Calculated properties

According to hybrid DFT (HSE06), sulvanite-type NbCu3S4 has a formation enthalpy of -0.7 eV atom⁻¹.